Q: What does PBEsol on HSE06 geometries give for Mn on Ga's site next to Sn on Ga's site in wurtzite GaN (space group P63mc) (charge 0, spin 5/2, about C1 symmetry, nucleus: Mn with 4 N at 2.05 to 2.09 Å, part of the defect and with the most spin) (remark: not checked against measurements)?
A: The CQ(⁵⁵Mn) is 15.0 MHz.